Computed values

[DD-r2SCAN] monoclinic HfO2, Hf self-interstitial, net magnetization 1 μB (q = +3), 0 μB (q = +2) (remark: the host also self-traps holes; such values missed their lab check): emission linewidth at 0 K for hole capture by the +2 charge state = 0.45 eV